DFT results

We ran PBEsol ΔSCF on HSE06 geometries on an O atom (bonded to 1 Ga at 1.87 Å, 2 Zn at 2.04 to 2.17 Å and 1 In at 2.17 Å; 3.5 Å from the defect's centre; 4.1 Å into the amorphous InGaZnO4 from the interface) at interstitial H (charge +1; 4.7 Å into the amorphous InGaZnO4 from the interface) in a stack of Al₂O₃ on InGaZnO₄ (both amorphous) (remark: atoms' shifts narrowly missed their lab check; one small model of the interface; includes a wider rearrangement of the stack) and found that its final-state contribution to the O 1s core-level shift relative to the same atom without the defect is -0.02 eV.

When the dissociation of CH₃F* into CH₃* and F* on Si-terminated hexagonal MoSi₂(10-11) is calculated with RPBE//rev-vdW-DF2 (remark: not checked against measurements), the ΔE_rxn (species adsorbed separately) is -1.95 eV.

When the gas-phase ion-pair formation e⁻ + Ta(NtBu)F2 → Ta(NtBu)F⁺ + F⁻ + e⁻ is calculated with ωB97M-V//ωB97X-D3(BJ) (remark: not checked against measurements), the thermochemical onset at 0 K is 10.42 eV.

When the reaction ZnEt2 → ZnEt* + Et* (ZnEt2 = diethylzinc) at a full inhibitor layer of aniline (bound by aniline → C6H6N* + ½ H2; 2.6 per nm²), less one molecule per cell, on bare (110) face of molybdenum (1.54 nm² supercell) is calculated with optB88-vdW//r²SCAN+rVV10 (remark: not checked against measurements; from a constrained structure, not a true saddle), the E_TS relative to the separated reactants is -1.50 eV, the E_a from the adsorbed state is 0.11 eV and the shift of the transition-state energy by the inhibitor, inhibited less uninhibited surface, each at its best site is 0.16 eV.

We ran scalar-relativistic r²SCAN on an isolated pair of neutral B and Tl atoms (lowest electronic state found, positive if the Tl end is positive) and found that its dipole moment at R = 0.2 Å is 0.05 D, its dipole moment at R = 0.25 Å is -0.18 D, its dipole moment at R = 0.3 Å is -0.39 D, its dipole moment at R = 0.35 Å is -0.29 D, its dipole moment at R = 0.4 Å is -0.14 D and its dipole moment at R = 0.45 Å is -0.05 D.

We ran CCSD(T)//ωB97X-D3(BJ) on the gas-phase dissociation BMe3(PH3) → BMe2(PH3) + CH3 (remark: not checked against measurements) and found that its 0 K bond dissociation energy is 3.58 eV.

We ran r²SCAN+rVV10 on wz-AlN with a cation-site Lu concentration of 50% (stress-free, one Al₂₄Lu₂₄N₄₈ SQS, most favourable unconstrained ferroelectric reversal path identified in a cell of 48 f.u.) and found that its volume per cation site at the transition state is 26.03 Å³, its c/a (TS) is 1.406 and its calculated VBM–CBM gap (at the transition state) is 2.24 eV.

When SiHCH₃(ads) on Mo₅Si₃(110) with Si termination is calculated with rev-vdW-DF2 (remark: this method missed its lab check; some starts fell apart, so it may be short-lived), the energy of formation from CH₄(g), SiH₄(g) and H₂(g) is -0.69 eV.

We ran transition-state theory with Eckart tunneling on r²SCAN-D4//ωB97X-D3(BJ) on the bimolecular gas-phase abstraction step H + MoO₂Cl₂ → MoO₂Cl + HCl (remark: not checked against measurements; a lower saddle may exist) and found that its decadic logarithm of the reaction rate constant in cm³ per molecule per second at 100 °C in the high-pressure limit is -10.5, its decadic logarithm of the reaction rate constant in cm³ per molecule per second at 200 °C in the high-pressure limit is -10.5, its decadic logarithm of the reaction rate constant in cm³ per molecule per second at 300 °C in the high-pressure limit is -10.5 and its decadic logarithm of the reaction rate constant in cm³ per molecule per second at 400 °C in the high-pressure limit is -10.5.

We ran ωB97M-V//ωB97X-D3(BJ) on the gas-phase dissociative ionization e⁻ + ZrCl4(AsH3) → ZrCl4⁺ + AsH3 + 2 e⁻ (remark: not checked against measurements) and found that its thermochemical onset at 0 K is 11.58 eV.

We ran r2SCAN on Li hopping between interstitial positions in monoclinic ordered Hf₀.₅Zr₀.₅O₂ (space group Pc) (an ordered alloy, path: the lowest for long-range travel along one line, charge +1) (remark: a rival form or path lies close; not checked against measurements) and found that its energy barrier to migration with the cell volume changed hydrostatically by -1.5% is 1.191 eV, its energy barrier to migration with the cell volume changed hydrostatically by +1.5% is 1.191 eV, its E_m at -2% biaxial (001) in-plane strain is 1.203 eV, its E_m at +2% biaxial (001) in-plane strain is 1.201 eV, its diffusion barrier under uniaxial [100] loading, strain -1% is 1.200 eV and its diffusion barrier under uniaxial [100] loading, strain +1% is 1.183 eV.

We ran ωB97X-D3(BJ) on gaseous HfCp2Cl and found that its dipole moment μ is 3.23 D.

We ran LAK on r²SCAN geometries on ZnO (P63mc) with Sb on 2.78% of the Zn sites (1.2×10²¹ cm⁻³) (periodic array of neutral dopants, at the undoped r2SCAN lattice, site symmetry 3m, no spin-orbit coupling) (remark: the same calculation in HSE06 missed its lab check; another form is close in energy, and other methods may prefer it) and found that its E_F relative to the VB edge is 2.651 eV, its shift of the absorption edge to higher energy is 1.324 eV, its m*_opt (electrons) is 0.539 m_0 and its ω_p (unscreened) is 1.73 eV.

When a Zn atom (bonded to 4 O and 1 H; to 4 O without the defect; 1.84 Å from the defect) at an O vacancy holding two H (charge 0; as two H on metals; the missing O was bonded to 2 In, 1 Ga and 1 Zn; nearest metals In at 2.1 Å, In at 2.1 Å, Ga at 2.3 Å, Zn at 2.8 Å and Ga at 3.3 Å) in amorphous mixed oxide of indium, gallium and zinc in the atomic proportions 3:1:2 is calculated with LAK on r²SCAN geometries (remark: such values missed their lab check; a learned potential made the glass; includes a lasting rearrangement of the glass), the C_Q(⁶⁷Zn) is -34.6 MHz.

We ran r²SCAN molecular dynamics on one impact of a neutral 36 eV Ar atom on graphite(0001) (incident along the normal, aimed at a point 0.1 Å from the highest C atom, on a line that passes 0.10 Å from C at the top and 1.36 Å from C at the top, slab at 0 K, depths below the host's highest atom, negative above it) (remark: one trajectory, not a mean) and found that its ΔE_pot at 1 fs is -0.03 eV, its ΔE_pot at 5.9 fs is 0.20 eV, its ΔE_pot at 10.9 fs is 2.27 eV, its ΔE_pot at 16.2 fs is 10.60 eV, its ΔE_pot at 21.7 fs is 18.37 eV and its ΔE_pot at 24.6 fs is 18.36 eV.

When the reaction MoCl5 → MoCl4* + Cl* at a full inhibitor layer of trimethoxy(propyl)silane (bound by Si(nPr)(OMe)3 → SiC6H15O3* + ½ H2; 1.8 per nm²) on bare (111) face of platinum (in-plane cell area 1.67 nm², pressure of the gas 10 Pa) is calculated with transition-state theory on optB88-vdW//r²SCAN+rVV10 (remark: not checked against measurements; from a constrained structure, not a true saddle; its electronic state is in doubt; the adsorbed precursor is ionized, so this holds only at about one per cell; the inhibitors move aside, over an unknown barrier; the product can fall back, so it assumes a further step that takes 1 s; the rate leaves out the wait in a deeper state, so may be far too fast; the top may be a constrained point on the way into the layer; with estimated vibrations), the log10 of the net rate per site in s⁻¹ at 250 °C, ignoring competing reactions is 1.1, the log10 of the net rate per site in s⁻¹ at 400 °C, ignoring competing reactions is -2.2 and the log10 of the net rate per site in s⁻¹ at 550 °C, ignoring competing reactions is -4.2.

We ran r2SCAN on the (311) surface of Si (space group Fd-3m) (18.0 Å slab, with a stepped cut in a cell of 7.69 × 13.33 Å at 73°) (remark: may be a surface state) and found that its ionization energy from the highest occupied level is 4.96 eV.

When the reaction B-O + NH3 → B-NH2 + H-O of one molecule with one B-O bond in B-doped silica glass with B/Si = 4/15 (simulated as Si₃₀B₈O₇₂) (at one 1.37 Å bond picked for a low transition state, with the attacked B bonded to 3 O, and the leaving O to 1 B and 1 Si at an angle of 124° to the bond, in the product) is calculated with r²SCAN+rVV10 (remark: the glass is a bond-switching model), the partial charge of the attacked boron from Bader analysis is 2.38 e, the Bader charge on the leaving O atom is -1.51 e, the QTAIM charge of the molecule's N atom is -1.62 e and the transferred-H Bader charge is 0.67 e.

When gaseous POF2 (name: difluorooxophosphorus) is calculated with binary-encounter-Bethe (BEB) theory on Hartree-Fock orbitals with an ωB97M-V threshold (remark: not checked against measurements), the peak electron-impact total ionization cross section (TICS) is 5.41 Å² and the energy of the electron-impact ionisation cross-section maximum is 109 eV.

We ran HSE06 on r²SCAN geometries on an extra Cu atom in organosilicate glass (SiCOH) with CH₂ as a quarter of its bridges (mean over the most stable site of each cell) (remark: not checked against measurements; the glass is a bond-switching model; an electronic state is unsure; this method may prefer other sites; inside a band) and found that its (2+/+) level relative to the valence band maximum is -0.38 eV.

When O substituting for S beside an empty S site in the other S sublayer of an unsupported 2H-MoS₂ monolayer is calculated with r²SCAN+rVV10 (remark: not checked against measurements), the E_form (neutral) relative to the isolated O₂ molecule and α-S is 1.54 eV.

When an O atom (bonded to 2 In and 1 Zn; 2.98 Å from the defect) at an O vacancy holding one H (charge -1; as H on metal; the missing O was bonded to 1 In and 3 Zn; nearest metals In at 1.6 Å, In at 1.8 Å, Zn at 2.0 Å, Zn at 3.6 Å and In at 3.9 Å) in InGaZnO₄ quenched into the amorphous state at 270 K ps⁻¹ is calculated with HSE06 on r²SCAN geometries (remark: such values missed their lab check; a learned potential made the glass; metals trap two of the electrons, and in HSE06 such forms are almost never as stable as charge +1; includes a lasting rearrangement of the glass), the ¹⁷O quadrupolar coupling constant C_Q is 4.24 MHz.

We ran ωB97X-D3(BJ) on gaseous FeH(CO)⁺ (quintet, cation of: carbonylhydridoiron) and found that its harmonic vibrational wavenumber (mode 1 of 6, in increasing order) is 182 cm^-1, its harmonic vibrational wavenumber (mode 2 of 6, in increasing order) is 250 cm^-1, its harmonic vibrational wavenumber (mode 3 of 6, in increasing order) is 256 cm^-1, its harmonic vibrational wavenumber (mode 4 of 6, in increasing order) is 326 cm^-1, its harmonic vibrational wavenumber (mode 5 of 6, in increasing order) is 1937 cm^-1 and its harmonic vibrational wavenumber (mode 6 of 6, in increasing order) is 2356 cm^-1.

We ran transition-state theory on PBEsol with r²SCAN+rVV10's prefactor on an individual copper atom adsorbed on the (111) surface of iridium under an equibiaxial compressive strain of 1.5% (remark: not checked against measurements; only a scale, as the barrier is under 3 kT) and found that its per-path rate constant for hopping in the lowest-barrier direction at 400 °C is 1.5e+11 s⁻¹.

When the product complex of the gas-phase abstraction TiF4 + H → TiF3 + HF (doublet) is calculated with r²SCAN-D4//ωB97X-D3(BJ) (remark: not checked against measurements), the ΔH(298 K) relative to separated reactants is -21.7 kJ mol⁻¹.

When Tm-doped tetragonal (P42/nmc) ZrO₂ with Tm on 12.5% of cation sites and compensating vacancies on 3.12% of O sites (fully relaxed, single Zr₂₈Tm₄O₆₂ SQS) is calculated with PBEsol (remark: not checked against measurements), the ε_∞ (mean) is 5.41.

We ran DD-PBE0 on HSE06 geometries on H in an interstitial position (Hᵢ) in sinoite (disilicon dinitride oxide) (charge 0, spin 1/2, about Cs symmetry, nucleus: O with 2 Si at 1.62 Å, 2.44 Å from the atom with the most spin) (remark: this charge is never the stable one) and found that its ¹⁷O Fermi contact term is -16.1 MHz, its axial component of the ¹⁷O hyperfine tensor, (A∥ − A_iso)/2 is -3.58 MHz, its electric quadrupole interaction constant eQV_zz/h of O-17 is -5.44 MHz and its spin-up minus spin-down electron count in the atom's Voronoi cell is 0.020 electrons.

We ran r2SCAN on Dy-doped tetragonal (P42/nmc) ZrO₂ with Dy on 6.25% of cation sites and compensating vacancies on 1.56% of O sites (fully relaxed, single Zr₃₀Dy₂O₆₃ SQS) (remark: the same calculation in r2SCAN+rVV10 missed its lab check) and found that its energy relative to the polar orthorhombic Pca2_1 phase is 3.6 meV per formula unit.

We ran scalar-relativistic r²SCAN on an isolated neutral O–Fe atom pair (CM-frame energies, classical scattering off the repulsive wall of the lowest electronic state found) (remark: not checked against measurements) and found that its MTCS at 100 eV is 1.94 Å², its MTCS at 300 eV is 1.15 Å², its MTCS at 1000 eV is 0.585 Å² and its MTCS at 3000 eV is 0.252 Å².

We ran PBE0-D3(BJ)//ωB97X-D3(BJ) on dissociative ionization of gaseous CH₂Br₂ into CHBr₂ + H⁺ + 2 e⁻ by electron impact and found that its thermochemical onset at 0 K is 17.59 eV.

We ran PBEsol on rescaled r²SCAN geometries (VASP) on Bi_P at the (111) intrinsic stacking fault in cubic indium monophosphide (space group F-43m) (in the q = 0 charge state) (remark: not checked against measurements) and found that its ΔE_seg (site adjacent to the fault plane, nearest position, negative = segregation favored) is -0.006 eV and its minimum segregation energy among sites near the fault, negative if attractive is -0.007 eV.

When substitutional In on one Si site 5.1 Å below the Si-terminated PtSi(011) surface (c > a > b cell setting) is calculated with rev-vdW-DF2 (remark: this method missed its lab check on pure metals), the E_form(In_Si) with respect to InH₃(g) − 3/2 H₂(g) and solid Si is -1.45 eV.